DFT results

crystal & space group & system & method & remark & result \\
\hline
zinc oxide & - & Cu-H pair (Cu_Zn–Hᵢ), charge state +1, Cs symmetry & HSE06 at r2SCAN's lattice & - & bond length r(H–O) in the defect centre 0.962 Å; H···O distance from the defect H atom to the nearest acceptor it points toward 2.46 Å \\
OH on S's site in free-standing monolayer GaS & - & - & dielectric-dependent range-separated hybrid r2SCAN & such values missed their lab check & (+/0) charge transition level above the VBM 2.47 eV; (+/0) charge transition level below the CBM 1.83 eV; vacuum-referenced (+1/0) charge transition level -4.87 eV; (0/−) charge transition level above the VBM 2.67 eV; (0/−) charge transition level below the CBM 1.63 eV; vacuum-referenced (0/-1) charge transition level -4.67 eV \\
H-passivated 4H-SiC(0001) with one H per top-layer Si atom & - & band of the Si-H stretch of SiH bonded to three C (12 modes per cell), 1.0 nm² surface cell & PBEsol & - & intensity-weighted average harmonic wavenumber 2131 cm^-1 \\
beta-silicon nitride & - & Ge-vacancy pair (Ge_Si–V_N), on N bonded to 3 Si at 1.74 Å on average, magnetization 0 μB per cell at charge +1 and 1 μB per cell at charge 0, not the lowest-energy form at charge 0 & DD-r2SCAN & such barriers missed their lab check, and real ones can be far lower & ΔEb for e⁻ capture (Marcus), initial charge state +1 1.27 eV \\
Ir(EtCp)(chd) adsorbed on Ir(211) precovered with 7.7 O per nm² & - & 1.82 nm² cell, chd: 1,3-cyclohexadiene & optB88-vdW//rev-vdW-DF2 & the same calculation in rev-vdW-DF2 missed its lab check on clean surfaces & ΔE_ads (negative for stable adsorption) -2.18 eV \\
Pt_4 on clean GaN(101̄0) & - & adsorbed without reacting with the surface & rev-vdW-DF2 & the same calculation in r2SCAN+rVV10 missed its lab check & energy of the heaped or upright form less the flat-lying form 0.36 eV \\
zinc-blende boron phosphide & - & La incorporated on the B sublattice (La_B), neutral charge state, relaxed off-site La, defect density 1e20 cm^-3, relaxation time approximation at 300 K & HSE06 (partly with r2SCAN force constants) + T-matrix and Boltzmann transport & the same calculation in r2SCAN missed its lab check; from a small supercell, whose images affect the defect strongly; rough, as an atom is too loosely held to be harmonic; the force constants are rough & upper cutoff frequency for 50% of the cumulative phonon thermal conductivity 6.2 THz; phonon MFP at 50% thermal conductivity accumulation 63 nm \\
gas-phase reaction Bi(tBu)Cl2 → BiCl2 + tBu & - & - & ωB97M-V//PBE0-D3(BJ) & not checked against measurements & bond dissociation enthalpy at 298 K 185.7 kJ mol⁻¹; ΔG (298 K, 1 bar) 127 kJ mol⁻¹; ΔG (500 K, 1 bar) 87 kJ mol⁻¹; ΔG (700 K, 1 bar) 47 kJ mol⁻¹ \\
polar o-HfO₂ with 6.25% of the cations replaced by Al and 1.56% of the O sites left vacant as compensation & - & (111) film, in-plane biaxial strain -2%, a single quasi-random Hf₃₀Al₂O₆₃ configuration & r2SCAN+rVV10 & the polar phase is strongly distorted & mean net Bader charge of Al 2.59 e; mean net Bader charge of Hf 2.73 e; mean net Bader charge of O -1.38 e \\
amorphous In-Ga-Zn-O (In:Ga:Zn = 5:1:3) & - & Zn atom (bonded to 5 O; 2.24 Å from the defect) at an O vacancy (charge +2; the missing O was bonded to 2 In and 1 Zn; nearest metals Zn at 2.2 Å, In at 2.3 Å, In at 2.7 Å, Zn at 3.2 Å and In at 3.3 Å) & HSE06 on r2SCAN geometries & such values missed their lab check; a learned potential made the glass & ⁶⁷Zn quadrupolar coupling constant C_Q -23.7 MHz \\
*TiH(NH₂)Cl → *Ti(NH₂)Cl + *H on the N/Ti-terminated TiN(100) facet & - & - & harmonic transition-state theory on optB88-vdW//rev-vdW-DF2 & the same calculation in rev-vdW-DF2 missed its lab check on barriers & log10 k_fwd (s⁻¹) at 200 °C 0.8; log10 k_fwd (s⁻¹) at 300 °C 3.0; log10 k_fwd (s⁻¹) at 400 °C 4.5; log10 kb (s⁻¹ per site, unit coverages) at 300 °C 9.8 \\
bare p(2x2) Si(100) slab with buckled Si–Si dimers & - & band of the rock of CH3 bonded to C (mixed with the C-C stretch of CH3 bonded to C; rock of CH3 bonded to N; the 2nd highest in wavenumber of 4 such; 5 modes per cell) at the reacting site after the step Hf(NEtMe)4 → Hf(NEtMe)3* + NEtMe*, 1.2 nm² surface cell & r2SCAN+rVV10 & the product may have lower forms & intensity-weighted average harmonic wavenumber 1089 cm^-1 \\
rutile TiO2 & - & (111) film strained 50% of the way to the lattice of SnO2, space group Cc, the ideal rutile cell's axes a ≤ b & PBEsol & not checked against measurements & cell parameter a 4.672 Å; unit-cell dimension b 4.672 Å; c 2.945 Å; V/f.u. 32.11 Å3; maximum deviation of the cell angles from 90° 1.8 ° \\
Ir_6 on clean TaC(100) & - & adsorbed without reacting with the surface & RPBE & the same calculation in r2SCAN+rVV10 missed its lab check & energy of the heaped or upright form less the flat-lying form -0.46 eV \\
first intermediate in the aqueous cleavage of the Si-N bond of Si(NH2)2(OH)-NH2 (a cluster model of silicon nitride) by F⁻ & - & 3 further explicit waters, etchant at 1 mol/L, associative path; at this point: adduct & ωB97M-V/SMD//B3LYP-D4 & - & WBI(Si–N_leaving) 0.69; central Si atomic charge (IAO) 1.78 e; charge of the departing N atom in the intrinsic atomic orbital basis -1.00 e; WBI(Si–F, new bond) 0.39 \\
hexagonal titanium diboride & P6/mmm & aluminum impurity atoms dissolved, element-rich limits at μi = μi(pure element) or where a vacancy formation energy reaches zero, other compounds neglected & r²SCAN & this method missed its lab check; may not be converged with the cell's size; this route is in doubt & activation energy for Ti-vacancy-mediated diffusion at equilibrium under Ti-rich conditions, referenced to the most stable site 11.19 eV; equilibrium activation energy for diffusion by the Ti vacancy mechanism, relative to its most stable site (B-rich limit) 7.39 eV \\
AlH–N(CH₃)₃ bond cleavage in adsorbed AlH(N(CH₃)₃), leaving AlH* and N(CH₃)₃*, on the Al/Sc-terminated (111) surface of Al₃Sc & - & - & r2SCAN+rVV10//rev-vdW-DF2 & this method puts whole depositions too far uphill & ΔrE for separately adsorbed species -0.01 eV \\
HfO₂ in space group Pca2₁ (No. 29) & - & film orientation (111), +3% biaxial strain, lowest unconstrained path located for switching 32 formula units & r2SCAN+rVV10 & - & volume per cation at the transition state 34.11 Å3; computed energy gap (at the transition state) 4.89 eV \\
HfZrO4 & Pc & C on O's site, polar orthorhombic phase, Hf and Zr in alternate (001) planes, charge -1, spin 1/2, on the O site with 2 Hf and 2 Zr at a mean 2.19 Å, about C1 symmetry & HSE06 & this charge is never the stable one & summed spin population Σρ(C) 0.67 electrons; summed spin population Σρ(Hf) 0.05 electrons; summed spin population Σρ(O) 0.19 electrons; summed spin population Σρ(Zr) 0.09 electrons \\
zircon (ZrSiO₄) & - & O vacancy (V_O), net charge 0 e & r²SCAN & such values missed their lab check & initial-state O 1s core-level binding-energy shift relative to the perfect crystal, averaged over 2 atoms 3.4 Å from the defect center -0.01 eV \\
e + SiH₂Br → H + SiHBr+ + 2e (dissociative ionization, gas phase) & - & - & ωB97M-V//ωB97X-D3(BJ) & not checked against measurements & 0 K thermochemical threshold energy 11.38 eV \\
defective anatase TiO₂ (8 f.u. cell, 2 Ti → W, 1 Ti vacancy) & - & stress-free P2 structure, lowest-energy arrangement identified, parent anatase axes, a ≤ b & LDA & not checked against measurements; includes local shifts around the defects & mean polar off-centring of titanium along the a axis 0.023 Å; average b-axis polar displacement of titanium atoms 0.023 Å; average polar shift of Ti in the c direction 0.000 Å; ionic polarisation using formal charges 5.4 μC cm⁻² \\
the reaction CHC* → CH* + C* on Si-terminated tetragonal MoSi2(112) & - & - & harmonic transition-state theory on optB88-vdW//rev-vdW-DF2 & the same calculation in rev-vdW-DF2 missed its lab check on barriers; a much lower path may exist & log10 k_fwd (s⁻¹) at 200 °C -8.0; log10 k_fwd (s⁻¹) at 300 °C -4.2; log10 k_fwd (s⁻¹) at 400 °C -1.6 \\
sapphire (aluminum oxide) & - & P incorporated on the Al sublattice (P_Al) & DD-RSH-CAM & - & nearest-neighbor P-O distance (charge state -3) 1.85 Å; off-center displacement of P (charge state -3) 0.83 Å; nearest-neighbor P-O distance (charge state -4) 1.70 Å; off-center displacement of P (charge state -4) 1.29 Å \\